DFT results

## Zr36Ni11BiN12 (space group Pmm2)
r2SCAN meta-GGA results
density: 7.25 g/cm³
energy above competing phases: 90 meV/atom
cohesive energy: 6.22 eV/atom
states at Fermi level: 0.56 per eV per atom

## orthorhombic Hf2SbAs (space group Amm2)
r2SCAN meta-GGA results
remark: the magnetic order is undecided
largest atomic moment: 0.06 μB
magnetisation: 0.02 T
size of the spin polarisation at Fermi level: 7 %
lead of parallel spins over the best other order: 1 meV per magnetic atom